DFT results

SevenNet-0 (machine-learned potential) gives cubic IrNaRb₂O₆ (Fm3̄m) a bulk modulus of 38 GPa.

PET-OMAD-S (machine-learned potential) predicts that cubic AuSr₂P (Fm3̄m) has a bulk modulus of 49 GPa.

PET-OMat-S (machine-learned potential) gives tetragonal Sn₄AuAg (P4/mmm) a bulk modulus of 51 GPa.

rVV10 gives monoclinic RhBiI₆ (C2) a bulk modulus of 15 GPa.

MACE-MPA-0 (machine-learned potential) gives trigonal Zn₂CdCu₃Te₆ (P3m1) a bulk modulus of 43 GPa.

PBEsol predicts that rhombohedral CaAg₄As₂ (R3̄m) has a bulk modulus of 74 GPa.

MACE-MPA-0 (machine-learned potential) gives rhombohedral InKLi₂Cl₆ (R3̄) a bulk modulus of 14 GPa.

PBEsol gives monoclinic MgSrO₄ (C2) a bulk modulus of 101 GPa.

HISS gives NbRuIrCo (Pmmm) a bulk modulus of 319 GPa.

MACE-MPA-0 (machine-learned potential) gives rhombohedral SnPb₃S₂Se₂ (R3̄m) a bulk modulus of 47 GPa.

GFN1-xTB (tight binding) gives orthorhombic AlGa₃As₃Sb (Amm2) a bulk modulus of 58 GPa.

HSE06 predicts that tetragonal PtNbSi₂ (P4/nmm) has a bulk modulus of 190 GPa.

PET-OMAD-S (machine-learned potential) predicts that rhombohedral ordered AgGa₁.₅Al₁.₅ (R32) has a bulk modulus of 72 GPa.

PBEsol predicts that ScAsO4 (Cmmm) has a bulk modulus of 197 GPa.

PBEsol predicts that triclinic PbSnCd₂PAs₃ (P1) has a bulk modulus of 54 GPa.

PET-OMAD-S (machine-learned potential) gives Ag4Pt2InAl (P-6m2) a bulk modulus of 123 GPa.